{"formula": "insertion TaCl5(g) + SiHCl(g) → Ta(SiHCl2)Cl4(g)", "xc": "r2SCAN-D4//ωB97X-D3(BJ)", "remark": "the same calculation in ωB97M-V missed its lab check on transition metals' reaction enthalpies; an atom bridges the metal and another atom in the product", "reaction enthalpy at 298 K [kJ/mol]": -175.0}
{"formula": "the gas-phase abstraction MoH2(EtCp)2 + OH → MoH2(cyclo[C(CH2CH2)CHCHCHCH])(EtCp) + H2O", "xc": "r2SCAN-D4//ωB97X-D3(BJ)", "remark": "the same calculation in ωB97M-V missed its lab check on transition metals' reaction enthalpies", "reaction enthalpy at 298 K [kJ/mol]": -74.4}
{"formula": "the gas-phase protolysis Ti(CH3O)3I + CH3OH → Ti(CH3O)4 + HI", "xc": "PW6B95-D3(BJ)//ωB97X-D3(BJ)", "remark": "the same calculation in ωB97M-V missed its lab check on transition metals' reaction enthalpies", "reaction enthalpy at 298 K [kJ/mol]": 27.9}
{"formula": "gas-phase reaction SiH3N(CH3)2 + H2O2 → SiH2(N(CH3)2)(OOH) + H2", "xc": "CCSD(T)//ωB97X-D3(BJ)", "reaction enthalpy at 298 K [kJ/mol]": -99.5}
{"formula": "gas-phase proton-transfer reaction Pt(CH3O)2F4 + CH3OH → Pt(CH3O)3F3 + HF", "xc": "r2SCAN-D4//ωB97X-D3(BJ)", "remark": "the same calculation in ωB97M-V missed its lab check on transition metals' reaction enthalpies; strong spin-orbit coupling is left out", "reaction enthalpy at 298 K [kJ/mol]": -41.7}
{"formula": "the gas-phase ligand exchange MoH2(EtCp)2 + SiH2Cl2 → MoH(EtCp)2Cl + SiH3Cl", "xc": "ωB97M-V//ωB97X-D3(BJ)", "remark": "not checked against measurements", "reaction enthalpy at 298 K [kJ/mol]": 28.5, "Gibbs energy of reaction at 100 °C and 1 bar [kJ/mol]": 32.1, "Gibbs energy of reaction at 200 °C and 1 bar [kJ/mol]": 33.2, "Gibbs energy of reaction at 300 °C and 1 bar [kJ/mol]": 34.4, "Gibbs energy of reaction at 400 °C and 1 bar [kJ/mol]": 35.6}
{"formula": "gas-phase abstraction Ti(N(CH3)2)2Cl2 + O → Ti(CH3NCH2)(N(CH3)2)Cl2 + OH", "xc": "PBE0-D3(BJ)//ωB97X-D3(BJ)", "remark": "the same calculation in ωB97M-V missed its lab check on transition metals' reaction enthalpies", "reaction enthalpy at 298 K [kJ/mol]": -98.5}
{"formula": "the gas-phase ligand exchange Ir(Me-amd)(CO)2 + Zn(C2H5)2 → Ir(C2H5)(CO)2 + Zn(Me-amd)(C2H5)", "case": "Me-amd: N,N'-dimethylacetamidinate", "xc": "r2SCAN-D4//ωB97X-D3(BJ)", "remark": "not checked against measurements", "reaction enthalpy at 298 K [kJ/mol]": 52.6}
{"formula": "gas-phase reaction Si(CH3)2(N(CH3)2)2 + Si(OH)3(Si(OH)3) → Si(CH3)2(N(CH3)2)(Si(OH)3) + Si(OH)3(N(CH3)2)", "case": "second reactant: a molecular model of an oxygen vacancy, which is an Si-Si bond; surface modeled: silica", "xc": "PBE0-D3(BJ)//ωB97X-D3(BJ)", "remark": "not checked against measurements", "reaction enthalpy at 298 K [kJ/mol]": -7.7}
{"formula": "gas-phase abstraction Cu(P(CH3)3)(acac) + CH3 → Cu(P(CH2)(CH3)2)(acac) + CH4", "case": "acac: acetylacetonate", "xc": "PBE0-D3(BJ)//ωB97X-D3(BJ)", "remark": "the same calculation in ωB97M-V missed its lab check on transition metals' reaction enthalpies", "reaction enthalpy at 298 K [kJ/mol]": -27.7}
{"formula": "the gas-phase oxidative addition NiCl2 + N2H4 → Ni(NH2)2Cl2", "xc": "PBE0-D3(BJ)//ωB97X-D3(BJ) (ωB97X-V for some structures)", "remark": "the same calculation in ωB97M-V missed its lab check on transition metals' reaction enthalpies; spin-contaminated; a species has a lower, rearranged form; the path may end in a higher isomer of the product", "reaction enthalpy at 298 K [kJ/mol]": 32.9}
{"formula": "homogeneous gas reaction in which RhCl(CO)2 and Ga(CH3)3 swap ligands to yield Rh(CH3)(CO)2 and Ga(CH3)2Cl", "xc": "PW6B95-D3(BJ)//ωB97X-D3(BJ)", "remark": "not checked against measurements", "reaction enthalpy at 298 K [kJ/mol]": -12.1}
{"formula": "insertion GeH4(g) + SiF2(g) → GeH3SiHF2(g)", "xc": "r2SCAN-D4//ωB97X-D3(BJ)", "reaction enthalpy at 298 K [kJ/mol]": -152.4}
{"formula": "the gas-phase abstraction CoCl2 + SiCl3 → CoCl + SiCl4", "xc": "CCSD(T)//ωB97X-D3(BJ)", "remark": "the same calculation in ωB97M-V missed its lab check on transition metals' reaction enthalpies; a large T1 diagnostic", "reaction enthalpy at 298 K [kJ/mol]": -40.0}
{"formula": "gas-phase protolysis TiCpCl3 + HCl → TiCl4 + CpH", "xc": "ωB97M-V//ωB97X-D3(BJ)", "remark": "this method missed its lab check on transition metals' reaction enthalpies", "reaction enthalpy at 298 K [kJ/mol]": 34.5, "Gibbs energy of reaction at 100 °C and 1 bar [kJ/mol]": 30.2, "Gibbs energy of reaction at 200 °C and 1 bar [kJ/mol]": 29.1, "Gibbs energy of reaction at 300 °C and 1 bar [kJ/mol]": 28.2, "Gibbs energy of reaction at 400 °C and 1 bar [kJ/mol]": 27.4}
{"formula": "the gas-phase protolysis IrH(PF3)4 + HCl → IrCl(PF3)4 + H2", "xc": "ωB97M-V//ωB97X-D3(BJ)", "remark": "this method missed its lab check on transition metals' reaction enthalpies", "reaction enthalpy at 298 K [kJ/mol]": 24.2, "Gibbs energy of reaction at 100 °C and 1 bar [kJ/mol]": 39.6, "Gibbs energy of reaction at 200 °C and 1 bar [kJ/mol]": 43.7, "Gibbs energy of reaction at 300 °C and 1 bar [kJ/mol]": 47.7, "Gibbs energy of reaction at 400 °C and 1 bar [kJ/mol]": 51.6}
{"formula": "the gas-phase abstraction Al(C2H5)3 + Cl → Al(C2H4)(C2H5)2 + HCl", "xc": "PW6B95-D3(BJ)//ωB97X-D3(BJ)", "reaction enthalpy at 298 K [kJ/mol]": -80.6}
{"formula": "gas-phase proton-transfer reaction RuCl2(CO)3 + CH3OH → Ru(CH3O)Cl(CO)3 + HCl", "xc": "PW6B95-D3(BJ)//ωB97X-D3(BJ)", "remark": "the same calculation in ωB97M-V missed its lab check on transition metals' reaction enthalpies", "reaction enthalpy at 298 K [kJ/mol]": 55.3}
{"formula": "the gas-phase protolysis Co(tmeda)Cl2 + H2O2 → Co(tmeda)(OOH)Cl + HCl", "case": "tmeda: tetramethylethylenediamine", "xc": "r2SCAN-D4//ωB97X-D3(BJ)", "remark": "the same calculation in ωB97M-V missed its lab check on transition metals' reaction enthalpies", "reaction enthalpy at 298 K [kJ/mol]": 53.6}
{"formula": "gas-phase proton-transfer reaction Ta(CH3O)2(NH2)3 + NH3 → Ta(CH3O)(NH2)4 + CH3OH", "xc": "PW6B95-D3(BJ)//ωB97X-D3(BJ)", "remark": "the same calculation in ωB97M-V missed its lab check on transition metals' reaction enthalpies", "reaction enthalpy at 298 K [kJ/mol]": 85.6}
{"formula": "gas-phase protolysis Ru(acac)2(CO)2 + N2H4 → Ru(NH2NH)(acac)(CO)2 + Hacac", "case": "Hacac: acetylacetone (enol), acac: acetylacetonate", "xc": "PBE0-D3(BJ)//ωB97X-D3(BJ)", "remark": "the same calculation in ωB97M-V missed its lab check on transition metals' reaction enthalpies", "reaction enthalpy at 298 K [kJ/mol]": 56.5}
{"formula": "homogeneous gas reaction in which NbI5 and SiH2Cl2 swap ligands to yield NbHI4 and SiHCl2I", "xc": "CCSD(T)//ωB97X-D3(BJ)", "remark": "not checked against measurements", "reaction enthalpy at 298 K [kJ/mol]": 12.0}
{"formula": "the gas-phase ligand exchange WH(O)F3 + AlH3 → WH2(O)F2 + AlH2F", "xc": "ωB97M-V//ωB97X-D3(BJ)", "remark": "not checked against measurements", "reaction enthalpy at 298 K [kJ/mol]": -73.6, "Gibbs energy of reaction at 100 °C and 1 bar [kJ/mol]": -80.2, "Gibbs energy of reaction at 200 °C and 1 bar [kJ/mol]": -81.8, "Gibbs energy of reaction at 300 °C and 1 bar [kJ/mol]": -83.4, "Gibbs energy of reaction at 400 °C and 1 bar [kJ/mol]": -84.9}
{"formula": "the gas-phase protolysis GaH2(CH3) + H2 → GaH3 + CH4", "xc": "CCSD(T)//ωB97X-D3(BJ)", "reaction enthalpy at 298 K [kJ/mol]": -21.1}
{"formula": "gas-phase abstraction Ir(EtCp)(CO)2 + Cl → Ir(cyclo[C(CHCH3)CHCHCHCH])(CO)2 + HCl", "xc": "r2SCAN-D4//ωB97X-D3(BJ)", "remark": "the same calculation in ωB97M-V missed its lab check on transition metals' reaction enthalpies", "reaction enthalpy at 298 K [kJ/mol]": -83.2}
{"formula": "the gas-phase protolysis Ga(CH3)(NH2)2 + NH3 → Ga(NH2)3 + CH4", "xc": "ωB97M-V//ωB97X-D3(BJ)", "reaction enthalpy at 298 K [kJ/mol]": -38.3, "Gibbs energy of reaction at 100 °C and 1 bar [kJ/mol]": -35.5, "Gibbs energy of reaction at 200 °C and 1 bar [kJ/mol]": -35.3, "Gibbs energy of reaction at 300 °C and 1 bar [kJ/mol]": -35.3, "Gibbs energy of reaction at 400 °C and 1 bar [kJ/mol]": -35.3}
{"formula": "gas-phase reaction Ru(C2H5)Cp(CO) + C6H5OH → RuH(OC6H5)(C2H5)Cp(CO)", "case": "second reactant: a molecular model of a phenolic hydroxyl; surface modeled: an oxidised carbon mask, or a resist", "xc": "r2SCAN-D4//ωB97X-D3(BJ)", "remark": "not checked against measurements; a species has a lower, rearranged form; the path may end in a higher isomer of the product", "reaction enthalpy at 298 K [kJ/mol]": 12.2}
{"formula": "gas-phase proton-transfer reaction SiHCl2CH3 + HCl → SiHCl3 + CH4", "xc": "PBE0-D3(BJ)//ωB97X-D3(BJ)", "reaction enthalpy at 298 K [kJ/mol]": -79.1}
{"formula": "gas-phase abstraction from ScCl3 by GeH3 to form ScCl2 and GeH3Cl", "xc": "PW6B95-D3(BJ)//ωB97X-D3(BJ)", "remark": "the same calculation in ωB97M-V missed its lab check on transition metals' reaction enthalpies", "reaction enthalpy at 298 K [kJ/mol]": 87.2}
{"formula": "gas-phase ligand exchange TaH3Cp2 + AlCl3 → TaH3CpCl + AlCpCl2", "xc": "PBE0-D3(BJ)//ωB97X-D3(BJ)", "remark": "not checked against measurements", "reaction enthalpy at 298 K [kJ/mol]": 115.7}
{"formula": "formation of Mo(OH)Cl4F from MoOCl4 and HF via gas-phase addition", "xc": "ωB97M-V//ωB97X-D3(BJ)", "remark": "not checked against measurements", "reaction enthalpy at 298 K [kJ/mol]": 65.5, "Gibbs energy of reaction at 100 °C and 1 bar [kJ/mol]": 113.9, "Gibbs energy of reaction at 200 °C and 1 bar [kJ/mol]": 127.2, "Gibbs energy of reaction at 300 °C and 1 bar [kJ/mol]": 140.4, "Gibbs energy of reaction at 400 °C and 1 bar [kJ/mol]": 153.5}
{"formula": "gas-phase proton-transfer reaction ZrHCl3 + H2 → ZrH2Cl2 + HCl", "xc": "CCSD(T)//ωB97X-D3(BJ)", "remark": "the same calculation in ωB97M-V missed its lab check on transition metals' reaction enthalpies", "reaction enthalpy at 298 K [kJ/mol]": 203.7}